Simulation summary

Within r2SCAN ΔSCF on r2SCAN+rVV10 geometries, an F atom (bonded to Si of the surface) of reacted BF3 (split into BF2 (on O) and F (on Si)) on dehydrated amorphous SiO2 surface exposing strained silicon atoms and bearing 1.4 free OH groups per square nanometer (coverage 0.69 per nm²) (remark: its lab check passed, but had no case like this; one small patch, and a learned potential made the glass; the surface is metastable, as it has a lower form; other products may be lower) is found to have a binding energy Eb of the fluorine 1s level with respect to the vacuum level of the surface without adsorbates (calibrated to one measured line) of 692.74 eV.

Within DD-PBE0 on HSE06 geometries, the carbon–carbon complex (C_{i}–C_{i}) in diamond cubic Si in Fd-3m (charge -1, spin 1/2, about Cs symmetry, nucleus: Si with 4 Si at 2.31 to 2.36 Å, 3.35 Å from the atom with the most spin, mean of 2 alike) (remark: the isotropic part lacks core polarization) is found to have a ²⁹Si isotropic hyperfine coupling constant of -58.3 MHz and a silicon-29 dipolar hyperfine coupling constant (A∥ − A_iso)/2 of -4.68 MHz.